Relaxed structures from a DFT study of O on C's site at the quadruple Shockley stacking fault (4,4) on (0001) in SiC (P63mc); 4H polytype

They can include metastable forms, forms that only their symmetry keeps from distorting, and reference structures, such as a clean host or a free molecule. Many lattices were held, and may come from another functional. Learned potentials proposed many of the starting structures, and made any amorphous part.

A periodic cell with the fault and a point defect at one site (143 C, 1 O and 144 Si atoms), relaxed in r2SCAN:
288
Lattice="9.2277 -5.3276 0 0 10.6552 0 0 0 30.1986" pbc="T T T"
Si 7.64 -2.66 0.013
Si 6.137 0.01 0.004
Si 9.22 -0.03 0.009
Si 7.7 2.652 0.003
Si 3.077 5.309 0.004
Si 6.147 5.343 0.003
Si 9.196 5.309 0.019
Si 1.517 7.946 0.013
Si 4.584 7.999 0.009
Si 2.963 -0.115 0.111
Si 1.382 2.624 0.111
C 4.558 2.631 1.777
C 7.655 -2.676 1.907
C 6.126 -0.015 1.895
C 9.203 -0.015 1.902
C 7.667 2.652 1.893
C 3.05 5.312 1.895
C 6.13 5.313 1.893
C 9.206 5.315 1.913
C 1.51 7.967 1.907
C 4.589 7.977 1.902
C 3.047 -0.052 1.956
C 1.479 2.665 1.956
Si 4.599 -0.912 2.546
Si 7.662 -0.9 2.527
Si 3.048 1.759 2.504
Si 6.106 1.769 2.48
Si 9.198 1.759 2.528
Si 1.51 4.439 2.546
Si 4.585 4.403 2.48
Si 7.663 4.424 2.525
Si 3.052 7.085 2.527
Si 6.123 7.085 2.528
Si 9.182 -3.567 2.555
Si 1.502 9.735 2.555
C 9.198 -3.566 4.43
C 4.598 -0.905 4.424
C 7.666 -0.9 4.413
C 3.055 1.764 4.398
C 6.119 1.767 4.384
C 9.202 1.763 4.414
C 1.516 4.434 4.424
C 4.59 4.415 4.384
C 7.666 4.426 4.412
C 3.053 7.089 4.413
C 6.128 7.087 4.413
C 1.51 9.748 4.43
Si 9.205 -1.785 5.05
Si 1.517 0.876 5.044
Si 4.592 0.878 5.037
Si 7.66 0.879 5.034
Si 3.056 3.538 5.037
Si 6.126 3.536 5.032
Si 4.591 6.194 5.034
Si 3.057 8.864 5.05
Si 6.133 -1.792 5.05
Si 9.2 3.537 5.052
Si 1.514 6.207 5.05
Si 7.663 6.199 5.052
C 6.136 -1.788 6.94
C 9.21 -1.784 6.939
C 1.523 0.879 6.936
C 4.597 0.878 6.931
C 7.668 0.88 6.93
C 3.059 3.542 6.931
C 6.133 3.541 6.929
C 9.208 3.541 6.941
C 1.519 6.208 6.94
C 4.596 6.201 6.93
C 7.671 6.203 6.941
C 3.06 8.868 6.939
Si 9.211 -3.561 7.562
Si 4.599 -0.897 7.561
Si 7.673 -0.896 7.562
Si 3.061 1.767 7.559
Si 6.133 1.767 7.559
Si 9.208 1.766 7.562
Si 1.522 4.431 7.561
Si 4.597 4.428 7.559
Si 7.67 4.428 7.563
Si 3.06 7.093 7.562
Si 6.134 7.091 7.562
Si 1.521 9.758 7.562
C 9.217 -3.558 9.447
C 4.603 -0.893 9.447
C 7.679 -0.893 9.448
C 3.065 1.77 9.446
C 6.14 1.77 9.446
C 9.215 1.769 9.448
C 1.528 4.433 9.447
C 4.603 4.433 9.446
C 7.677 4.432 9.448
C 3.066 7.097 9.448
C 6.139 7.097 9.448
C 1.527 9.761 9.447
Si 7.679 -2.67 10.074
Si 3.066 -0.005 10.074
Si 6.142 -0.005 10.075
Si 9.218 -0.006 10.075
Si 1.528 2.658 10.074
Si 4.604 2.658 10.075
Si 7.679 2.658 10.075
Si 3.066 5.322 10.075
Si 6.141 5.322 10.075
Si 9.217 5.321 10.075
Si 1.528 7.985 10.074
Si 4.604 7.986 10.075
C 7.685 -2.666 11.961
C 3.071 -0.002 11.961
C 6.147 -0.002 11.962
C 9.223 -0.003 11.962
C 1.533 2.661 11.961
C 4.609 2.661 11.962
C 7.685 2.661 11.962
C 3.072 5.325 11.962
C 6.147 5.325 11.962
C 9.223 5.325 11.962
C 1.533 7.989 11.961
C 4.609 7.99 11.962
Si 6.148 -1.777 12.588
Si 9.224 -1.778 12.588
Si 1.534 0.886 12.588
Si 4.61 0.886 12.588
Si 7.686 0.886 12.588
Si 3.072 3.55 12.588
Si 6.148 3.55 12.589
Si 9.224 3.55 12.588
Si 1.535 6.214 12.588
Si 4.61 6.214 12.588
Si 7.686 6.214 12.588
Si 3.072 8.878 12.588
C 7.692 -4.438 14.474
C 3.078 -1.774 14.474
C 6.154 -1.774 14.474
C 1.54 0.89 14.474
C 4.616 0.889 14.475
C 7.692 0.89 14.475
C 0.002 3.553 14.474
C 3.078 3.553 14.475
C 6.154 3.553 14.475
C 1.54 6.217 14.474
C 4.616 6.217 14.475
C 0.002 8.881 14.474
Si 6.155 -3.55 15.106
Si 1.541 -0.886 15.106
Si 4.617 -0.886 15.106
Si 7.693 -0.886 15.106
Si 0.003 1.778 15.106
Si 3.079 1.778 15.106
Si 6.155 1.778 15.106
Si 1.541 4.442 15.106
Si 4.617 4.442 15.106
Si 7.693 4.442 15.106
Si 0.003 7.106 15.106
Si 3.079 7.106 15.106
C 6.162 -3.547 16.998
C 1.548 -0.882 16.998
C 4.624 -0.883 16.998
C 7.699 -0.882 16.998
C 0.01 1.782 16.998
C 3.085 1.781 16.998
C 6.161 1.781 16.998
C 1.547 4.446 16.998
C 4.623 4.445 16.998
C 7.699 4.445 16.998
C 0.009 7.11 16.998
C 3.085 7.109 16.998
Si 7.701 -4.434 17.624
Si 3.086 -1.77 17.624
Si 6.163 -1.77 17.624
Si 1.548 0.894 17.624
Si 4.624 0.894 17.623
Si 7.7 0.894 17.623
Si 0.01 3.558 17.624
Si 3.086 3.558 17.623
Si 6.162 3.558 17.623
Si 1.548 6.223 17.624
Si 4.624 6.221 17.623
Si 0.011 8.886 17.624
C 7.707 -4.431 19.51
C 3.092 -1.767 19.51
C 6.169 -1.768 19.511
C 1.554 0.897 19.51
C 4.629 0.896 19.51
C 7.705 0.898 19.508
C 0.016 3.561 19.51
C 3.091 3.561 19.51
C 6.168 3.561 19.509
C 1.553 6.227 19.511
C 4.63 6.224 19.508
C 0.016 8.89 19.51
Si 4.631 -2.656 20.136
Si 7.709 -2.655 20.139
Si 0.018 0.01 20.14
Si 3.092 0.01 20.138
Si 6.169 0.009 20.136
Si 1.554 2.673 20.138
Si 4.63 2.673 20.136
Si 7.707 2.674 20.135
Si 0.016 5.339 20.136
Si 3.092 5.338 20.136
Si 6.169 5.338 20.135
Si 1.555 8.004 20.139
C 4.636 -2.655 22.021
C 7.717 -2.654 22.028
C 0.023 0.013 22.029
C 3.097 0.012 22.025
C 6.173 0.011 22.022
C 1.559 2.676 22.025
C 4.635 2.676 22.021
C 7.713 2.678 22.021
C 0.019 5.343 22.021
C 3.096 5.34 22.022
C 6.175 5.341 22.021
C 1.56 8.009 22.028
Si 6.177 -3.539 22.65
Si 4.635 -0.879 22.646
Si 7.712 -0.876 22.65
Si 6.176 1.79 22.644
Si 1.556 4.454 22.646
Si 4.638 4.454 22.644
Si 0.024 7.119 22.65
Si 3.097 7.117 22.65
Si 1.561 -0.868 22.663
Si 0.029 1.786 22.663
Si 3.098 1.789 22.65
Si 7.713 4.453 22.651
C 6.184 -3.535 24.536
C 4.637 -0.879 24.528
C 7.715 -0.875 24.537
C 3.11 1.796 24.537
C 6.185 1.792 24.526
C 1.557 4.455 24.528
C 4.645 4.46 24.526
C 7.717 4.455 24.538
C 0.031 7.122 24.536
C 3.1 7.119 24.536
C 1.566 -0.86 24.558
C 0.038 1.786 24.558
Si 4.651 0.898 25.148
Si 3.103 3.578 25.148
Si 7.72 -4.425 25.175
Si 3.1 -1.761 25.172
Si 6.174 -1.759 25.168
Si 1.591 0.919 25.217
Si 7.723 0.902 25.159
Si 0.025 3.564 25.172
Si 6.178 3.567 25.161
Si 1.564 6.226 25.168
Si 4.643 6.237 25.159
Si 0.028 8.899 25.175
C 4.69 0.885 27.019
C 7.739 0.898 27.045
C 3.111 3.618 27.019
C 4.647 6.253 27.045
C 7.724 -4.426 27.069
C 3.096 -1.762 27.067
C 6.17 -1.755 27.067
C 0.022 3.562 27.067
C 6.174 3.564 27.055
C 1.566 6.22 27.067
C 0.029 8.901 27.069
C 1.642 0.948 27.153
Si 6.176 -3.528 27.684
Si 1.57 -0.864 27.708
Si 4.624 -0.864 27.681
Si 7.71 -0.875 27.684
Si 0.037 1.791 27.708
Si 6.207 1.775 27.662
Si 3.29 1.899 27.726
Si 1.564 4.436 27.681
Si 4.641 4.488 27.662
Si 7.709 4.451 27.686
Si 0.033 7.112 27.684
Si 3.097 7.114 27.684
C 6.214 1.76 29.542
C 4.632 4.501 29.542
C 9.149 -3.561 29.592
C 6.124 -3.527 29.571
C 7.674 -0.893 29.574
C 4.555 -0.832 29.581
C 1.558 4.36 29.581
C 7.678 4.432 29.573
C 0.008 7.067 29.571
C 3.064 7.091 29.574
C 1.491 9.704 29.592
O 2.553 1.474 29.975
Si 4.646 2.682 29.968

A periodic cell with the fault and a point defect at one site (143 C, 1 O and 144 Si atoms), relaxed in r2SCAN:
288
Lattice="9.2277 -5.3276 0 0 10.6552 0 0 0 30.1986" pbc="T T T"
Si 4.617 -2.665 -0.003
Si 4.611 2.663 -0.003
Si 0 5.331 -0.003
C 4.615 -2.664 1.9
C 7.707 -2.698 1.9
C 3.038 0.002 1.902
C 6.152 0 1.898
C 1.522 2.63 1.9
C 4.614 2.663 1.9
C 7.711 2.695 1.902
C 0 5.328 1.9
C 3.076 5.327 1.898
C 6.19 5.329 1.902
C 1.518 8.022 1.902
Si 6.151 -3.551 2.53
Si 4.606 -0.889 2.527
Si 7.695 -0.895 2.526
Si 3.078 1.777 2.53
Si 6.156 1.783 2.526
Si 1.534 4.432 2.526
Si 4.622 4.439 2.527
Si 0 7.101 2.531
Si 3.073 7.11 2.526
O 0 10.648 2.516
Si 0 1.801 2.592
Si 7.665 4.423 2.598
Si 1.563 9.751 2.598
C 6.153 -3.553 4.42
C 4.614 -0.889 4.417
C 7.691 -0.889 4.416
C 3.076 1.775 4.42
C 6.152 1.776 4.417
C 1.538 4.439 4.416
C 4.614 4.438 4.417
C 0 7.103 4.42
C 3.077 7.103 4.417
C 1.557 -0.9 4.461
C 0 1.795 4.457
C 7.672 4.428 4.461
Si 7.685 -4.438 5.074
Si 3.09 -1.784 5.072
Si 6.153 -1.775 5.051
Si 1.543 0.89 5.073
Si 4.615 0.886 5.051
Si 7.689 0.887 5.051
Si 6.138 3.543 5.072
Si 0 3.566 5.07
Si 3.075 3.552 5.051
Si 1.54 6.215 5.051
Si 4.614 6.213 5.051
Si 0 8.873 5.075
C 6.154 -1.776 6.943
C 4.614 0.886 6.943
C 7.689 0.888 6.943
C 3.075 3.552 6.943
C 1.54 6.216 6.943
C 4.615 6.213 6.943
C 7.689 -4.439 6.957
C 3.083 -1.78 6.957
C 1.54 0.888 6.956
C 6.146 3.547 6.957
C 0 3.558 6.956
C 0 8.877 6.957
Si 6.15 -3.551 7.574
Si 1.542 -0.89 7.578
Si 4.618 -0.889 7.575
Si 7.689 -0.886 7.575
Si 0 1.779 7.577
Si 3.079 1.777 7.574
Si 6.15 1.772 7.575
Si 1.54 4.442 7.575
Si 4.611 4.439 7.575
Si 7.687 4.437 7.578
Si 0 7.1 7.574
Si 3.078 7.1 7.575
C 6.151 -3.551 9.457
C 1.539 -0.889 9.459
C 4.616 -0.887 9.458
C 7.689 -0.888 9.458
C 0.001 1.776 9.459
C 3.078 1.776 9.457
C 6.152 1.774 9.458
C 1.54 4.44 9.458
C 4.613 4.44 9.458
C 7.689 4.439 9.459
C 0 7.102 9.457
C 3.076 7.102 9.458
Si 4.614 -2.664 10.085
Si 7.689 -2.664 10.085
Si 0 0 10.085
Si 3.077 0 10.085
Si 6.152 0 10.087
Si 1.539 2.664 10.085
Si 4.615 2.664 10.085
Si 7.69 2.662 10.085
Si 0 5.327 10.085
Si 3.076 5.327 10.087
Si 6.151 5.328 10.085
Si 1.539 7.99 10.085
C 4.614 -2.664 11.968
C 7.69 -2.664 11.968
C 0 0 11.969
C 3.077 0 11.968
C 6.152 0 11.969
C 1.539 2.664 11.968
C 4.614 2.664 11.968
C 7.69 2.663 11.968
C 0.001 5.327 11.968
C 3.076 5.328 11.969
C 6.152 5.328 11.968
C 1.538 7.991 11.968
Si 7.69 -4.44 12.595
Si 3.076 -1.776 12.595
Si 6.152 -1.776 12.595
Si 1.538 0.888 12.595
Si 4.614 0.888 12.595
Si 7.69 0.888 12.595
Si 0 3.552 12.594
Si 3.076 3.552 12.595
Si 6.152 3.552 12.595
Si 1.538 6.215 12.595
Si 4.614 6.216 12.595
Si 0 8.879 12.595
C 7.69 -4.439 14.477
C 3.076 -1.775 14.477
C 6.152 -1.775 14.477
C 1.538 0.888 14.477
C 4.614 0.888 14.478
C 7.69 0.888 14.478
C 0 3.552 14.477
C 3.076 3.552 14.478
C 6.152 3.552 14.477
C 1.538 6.216 14.478
C 4.614 6.216 14.478
C 0 8.88 14.477
Si 6.152 -3.551 15.109
Si 1.538 -0.888 15.109
Si 4.614 -0.888 15.109
Si 7.69 -0.887 15.109
Si 0 1.776 15.109
Si 3.076 1.776 15.109
Si 6.152 1.776 15.109
Si 1.538 4.44 15.109
Si 4.614 4.44 15.109
Si 7.69 4.44 15.109
Si 0 7.104 15.109
Si 3.076 7.104 15.109
C 6.152 -3.551 16.997
C 1.538 -0.887 16.998
C 4.614 -0.887 16.997
C 7.69 -0.887 16.997
C 0 1.777 16.997
C 3.076 1.776 16.997
C 6.152 1.777 16.997
C 1.538 4.44 16.997
C 4.614 4.44 16.997
C 7.69 4.44 16.997
C 0 7.104 16.997
C 3.076 7.104 16.997
Si 7.69 -4.439 17.623
Si 3.076 -1.775 17.623
Si 6.152 -1.775 17.622
Si 1.538 0.889 17.623
Si 4.614 0.889 17.622
Si 7.69 0.889 17.622
Si 0 3.553 17.623
Si 3.076 3.552 17.622
Si 6.152 3.552 17.623
Si 1.538 6.216 17.622
Si 4.614 6.216 17.622
Si 0 8.88 17.623
C 7.69 -4.439 19.506
C 3.076 -1.775 19.506
C 6.152 -1.775 19.505
C 1.538 0.889 19.506
C 4.614 0.889 19.505
C 7.69 0.889 19.505
C 0 3.552 19.506
C 3.076 3.552 19.505
C 6.152 3.553 19.506
C 1.538 6.216 19.505
C 4.614 6.217 19.505
C 0 8.88 19.506
Si 4.614 -2.663 20.132
Si 7.69 -2.663 20.133
Si 0 0.001 20.133
Si 3.076 0.001 20.133
Si 6.152 0.001 20.131
Si 1.539 2.665 20.133
Si 4.615 2.665 20.132
Si 7.69 2.664 20.133
Si 0 5.328 20.132
Si 3.076 5.329 20.131
Si 6.152 5.329 20.133
Si 1.538 7.992 20.133
C 4.613 -2.662 22.016
C 7.689 -2.663 22.016
C 0 0.001 22.016
C 3.077 0.002 22.017
C 6.152 0.001 22.013
C 1.539 2.665 22.016
C 4.615 2.665 22.016
C 7.69 2.664 22.016
C 0 5.328 22.016
C 3.076 5.329 22.013
C 6.152 5.329 22.016
C 1.538 7.992 22.016
Si 6.151 -3.55 22.643
Si 1.539 -0.887 22.642
Si 4.616 -0.886 22.642
Si 7.688 -0.886 22.641
Si 0 1.778 22.642
Si 3.078 1.778 22.643
Si 6.152 1.775 22.642
Si 1.54 4.441 22.642
Si 4.613 4.442 22.642
Si 7.69 4.44 22.642
Si 0 7.103 22.643
Si 3.076 7.103 22.641
C 6.15 -3.55 24.526
C 1.541 -0.888 24.525
C 4.617 -0.885 24.525
C 7.687 -0.885 24.524
C 0 1.779 24.524
C 3.079 1.778 24.526
C 6.152 1.773 24.525
C 1.541 4.443 24.524
C 4.611 4.442 24.525
C 7.688 4.439 24.524
C 0 7.102 24.526
C 3.076 7.101 24.525
Si 7.688 -4.438 25.153
Si 3.083 -1.779 25.152
Si 6.152 -1.775 25.161
Si 1.541 0.89 25.153
Si 4.614 0.888 25.161
Si 7.69 0.889 25.161
Si 6.145 3.549 25.152
Si 0 3.561 25.151
Si 3.076 3.553 25.161
Si 1.539 6.217 25.161
Si 4.614 6.216 25.161
Si 0 8.878 25.153
C 7.686 -4.436 27.038
C 3.089 -1.782 27.032
C 1.542 0.891 27.038
C 6.14 3.546 27.032
C 0 3.568 27.03
C 0 8.876 27.039
C 6.154 -1.775 27.057
C 4.613 0.887 27.057
C 7.689 0.891 27.056
C 3.074 3.553 27.056
C 1.54 6.219 27.056
C 4.615 6.214 27.056
Si 0 1.783 27.648
Si 6.156 -3.553 27.676
Si 1.543 -0.889 27.65
Si 4.612 -0.89 27.676
Si 7.693 -0.887 27.675
Si 3.073 1.775 27.676
Si 6.151 1.78 27.676
Si 1.535 4.441 27.675
Si 4.616 4.438 27.676
Si 7.686 4.438 27.65
Si 0 7.109 27.676
Si 3.078 7.107 27.676
C 1.569 -0.905 29.504
C 0.001 1.816 29.499
C 7.66 4.423 29.504
C 6.158 -3.554 29.573
C 4.614 -0.888 29.573
C 7.691 -0.886 29.572
C 3.07 1.773 29.573
C 6.151 1.777 29.573
C 1.538 4.442 29.572
C 4.614 4.44 29.573
C 0 7.112 29.573
C 3.077 7.105 29.573
Si 0.001 0.006 30.034
Si 7.709 -2.671 30.185
Si 3.059 -0.011 30.186
Si 6.152 0.001 30.193
Si 1.52 2.657 30.185
Si 7.688 2.685 30.186
Si 3.076 5.329 30.193
Si 6.169 5.317 30.186
Si 1.54 8.013 30.186

A periodic cell with the fault and a point defect at one site (143 C, 1 O and 144 Si atoms), relaxed in r2SCAN:
288
Lattice="9.2277 -5.3276 0 0 10.6552 0 0 0 30.1986" pbc="T T T"
Si 4.626 -2.656 0.01
Si 3.106 0.007 0.009
Si 6.168 0.007 0.013
Si 1.56 2.688 0.008
Si 4.628 2.672 0.015
Si 7.704 2.672 0.037
Si 0.012 5.335 0.01
Si 3.09 5.339 0.013
Si 6.167 5.336 0.038
O 0.558 0.329 1.556
C 4.617 -2.667 1.901
C 7.702 -2.698 1.88
C 3.114 -0.005 1.905
C 6.16 -0.02 1.903
C 7.665 2.632 1.915
C 1.556 2.703 1.904
C 4.616 2.664 1.905
C 0 5.331 1.901
C 3.066 5.345 1.903
C 6.118 5.32 1.916
C 1.514 8.018 1.88
Si 1.564 -0.881 2.505
Si 4.631 -0.898 2.53
Si 7.698 -0.899 2.522
Si 0.024 1.805 2.503
Si 3.086 1.781 2.527
Si 6.146 1.765 2.536
Si 9.208 1.783 2.527
Si 4.605 4.439 2.536
Si 1.541 4.462 2.53
Si 3.071 7.117 2.522
Si 6.15 7.082 2.527
Si 7.64 4.404 2.636
C 9.222 -3.589 4.379
C 4.602 -0.899 4.414
C 7.68 -0.903 4.407
C 3.066 1.77 4.414
C 6.132 1.758 4.423
C 9.214 1.775 4.412
C 1.523 4.435 4.414
C 4.59 4.431 4.423
C 3.058 7.102 4.408
C 6.145 7.092 4.412
C 1.503 9.779 4.381
C 7.622 4.4 4.51
Si 6.14 -1.79 5.045
Si 9.216 -1.793 5.029
Si 1.529 0.882 5.044
Si 4.6 0.874 5.049
Si 7.675 0.879 5.045
Si 3.058 3.546 5.049
Si 9.194 3.551 5.049
Si 1.521 6.212 5.045
Si 4.599 6.207 5.045
Si 7.673 6.186 5.049
Si 3.056 8.877 5.03
Si 6.111 3.527 5.081
C 6.136 -1.786 6.937
C 9.211 -1.792 6.927
C 1.52 0.877 6.933
C 4.595 0.874 6.941
C 7.674 0.878 6.939
C 3.055 3.541 6.941
C 9.214 3.541 6.942
C 1.522 6.206 6.937
C 4.598 6.206 6.939
C 7.674 6.208 6.941
C 3.054 8.872 6.927
C 6.114 3.529 6.969
Si 9.21 -3.563 7.563
Si 4.596 -0.899 7.56
Si 7.674 -0.899 7.559
Si 3.059 1.766 7.563
Si 6.131 1.76 7.574
Si 9.212 1.767 7.564
Si 1.519 4.429 7.559
Si 4.59 4.428 7.574
Si 7.666 4.426 7.561
Si 3.059 7.095 7.559
Si 6.137 7.094 7.564
Si 1.52 9.757 7.563
C 9.215 -3.56 9.45
C 4.599 -0.898 9.448
C 7.677 -0.898 9.448
C 1.522 4.432 9.448
C 3.061 7.097 9.448
C 1.525 9.76 9.45
C 3.062 1.767 9.45
C 6.138 1.762 9.458
C 9.214 1.768 9.451
C 4.595 4.434 9.458
C 7.675 4.431 9.451
C 6.138 7.095 9.451
Si 7.677 -2.672 10.076
Si 3.063 -0.008 10.076
Si 6.139 -0.011 10.078
Si 9.214 -0.008 10.076
Si 1.525 2.656 10.076
Si 4.6 2.656 10.079
Si 7.676 2.655 10.078
Si 3.06 5.321 10.078
Si 6.138 5.32 10.078
Si 9.214 5.319 10.076
Si 1.525 7.984 10.076
Si 4.6 7.983 10.076
C 7.681 -2.67 11.964
C 3.067 -0.006 11.964
C 6.142 -0.008 11.966
C 9.218 -0.006 11.965
C 1.528 2.659 11.964
C 4.604 2.658 11.966
C 7.68 2.658 11.966
C 3.064 5.323 11.966
C 6.142 5.322 11.966
C 9.218 5.322 11.964
C 1.528 7.986 11.964
C 4.604 7.985 11.964
Si 6.143 -1.782 12.591
Si 9.219 -1.781 12.59
Si 1.529 0.883 12.589
Si 4.605 0.882 12.59
Si 7.68 0.882 12.59
Si 3.066 3.547 12.59
Si 6.143 3.546 12.591
Si 9.219 3.547 12.59
Si 1.528 6.211 12.591
Si 4.604 6.21 12.59
Si 7.681 6.21 12.59
Si 3.067 8.874 12.59
C 6.146 -1.78 14.478
C 9.222 -1.779 14.477
C 1.533 0.885 14.477
C 4.608 0.885 14.477
C 7.684 0.885 14.477
C 3.07 3.549 14.477
C 6.146 3.549 14.478
C 9.222 3.549 14.477
C 1.532 6.213 14.478
C 4.608 6.212 14.477
C 7.684 6.212 14.477
C 3.07 8.876 14.477
Si 9.223 -3.555 15.108
Si 4.609 -0.891 15.108
Si 7.685 -0.891 15.108
Si 3.071 1.773 15.108
Si 6.147 1.773 15.108
Si 9.222 1.773 15.108
Si 1.533 4.437 15.108
Si 4.609 4.437 15.108
Si 7.685 4.437 15.108
Si 3.071 7.101 15.108
Si 6.147 7.1 15.108
Si 1.533 9.765 15.108
C 9.226 -3.552 17
C 4.612 -0.888 17.001
C 7.688 -0.888 17.001
C 3.074 1.775 17
C 6.15 1.775 17.001
C 9.226 1.776 17.001
C 1.536 4.439 17.001
C 4.612 4.439 17.001
C 7.688 4.439 17.001
C 3.074 7.103 17
C 6.15 7.103 17.001
C 1.537 9.767 17
Si 7.689 -4.44 17.625
Si 3.075 -1.776 17.625
Si 6.151 -1.776 17.625
Si 1.537 0.888 17.625
Si 4.613 0.888 17.624
Si 7.689 0.888 17.625
Si -0.001 3.552 17.625
Si 3.075 3.552 17.624
Si 6.151 3.552 17.625
Si 1.537 6.215 17.625
Si 4.613 6.216 17.625
Si -0.001 8.879 17.625
C 7.692 -4.438 19.512
C 3.078 -1.774 19.512
C 6.154 -1.773 19.512
C 1.54 0.89 19.512
C 4.616 0.89 19.512
C 7.692 0.89 19.512
C 0.003 3.554 19.512
C 3.078 3.554 19.512
C 6.155 3.554 19.512
C 1.541 6.217 19.512
C 4.617 6.218 19.512
C 0.003 8.881 19.512
Si 4.617 -2.661 20.138
Si 7.693 -2.661 20.138
Si 0.003 0.002 20.138
Si 3.079 0.002 20.138
Si 6.155 0.003 20.138
Si 1.541 2.666 20.138
Si 4.617 2.666 20.138
Si 7.693 2.666 20.138
Si 0.003 5.33 20.138
Si 3.08 5.33 20.138
Si 6.155 5.33 20.138
Si 1.541 7.994 20.138
C 4.621 -2.659 22.025
C 7.696 -2.659 22.026
C 0.006 0.004 22.026
C 3.082 0.004 22.026
C 6.158 0.006 22.026
C 1.544 2.668 22.026
C 4.621 2.668 22.026
C 7.696 2.668 22.026
C 0.007 5.332 22.025
C 3.084 5.331 22.026
C 6.158 5.332 22.026
C 1.544 7.995 22.026
Si 6.159 -3.547 22.651
Si 1.545 -0.884 22.651
Si 4.622 -0.882 22.65
Si 7.696 -0.882 22.65
Si 0.007 1.781 22.651
Si 3.084 1.781 22.651
Si 6.159 1.782 22.653
Si 1.546 4.445 22.65
Si 4.622 4.444 22.653
Si 7.697 4.444 22.652
Si 0.007 7.108 22.651
Si 3.084 7.107 22.65
C 6.162 -3.546 24.539
C 1.549 -0.882 24.538
C 4.626 -0.88 24.537
C 7.699 -0.88 24.536
C 0.01 1.783 24.538
C 3.088 1.783 24.537
C 6.162 1.785 24.542
C 1.551 4.447 24.537
C 4.627 4.445 24.542
C 7.7 4.446 24.54
C 0.01 7.11 24.539
C 3.087 7.109 24.536
Si 7.7 -4.434 25.169
Si 3.091 -1.771 25.163
Si 6.163 -1.77 25.169
Si 1.551 0.896 25.164
Si 4.626 0.896 25.171
Si 7.699 0.895 25.17
Si 0.012 3.563 25.163
Si 3.088 3.559 25.171
Si 6.166 3.561 25.178
Si 1.549 6.223 25.168
Si 4.624 6.221 25.171
Si 0.01 8.886 25.169
C 7.704 -4.43 27.064
C 3.098 -1.771 27.052
C 6.167 -1.77 27.061
C 1.553 0.897 27.055
C 4.629 0.897 27.064
C 7.701 0.897 27.063
C 0.015 3.57 27.052
C 3.091 3.56 27.065
C 6.173 3.565 27.08
C 1.55 6.227 27.061
C 4.626 6.221 27.063
C 0.015 8.887 27.064
Si 6.162 -3.546 27.689
Si 1.564 -0.885 27.663
Si 4.632 -0.88 27.685
Si 7.703 -0.878 27.685
Si 0.015 1.798 27.662
Si 3.09 1.784 27.688
Si 6.166 1.785 27.696
Si 4.629 4.449 27.697
Si 1.554 4.452 27.685
Si 7.715 4.455 27.705
Si 0.01 7.11 27.688
Si 3.09 7.111 27.685
C 1.577 -0.89 29.543
C 0.018 1.813 29.542
C 6.162 -3.549 29.574
C 4.635 -0.881 29.57
C 7.704 -0.88 29.571
C 3.089 1.784 29.576
C 6.169 1.789 29.581
C 4.634 4.448 29.581
C 1.555 4.456 29.57
C 7.741 4.469 29.628
C 0.007 7.111 29.574
C 3.089 7.113 29.571
Si 0.088 0.052 30.098
Si 7.696 -2.658 30.189
Si 1.546 7.994 30.189
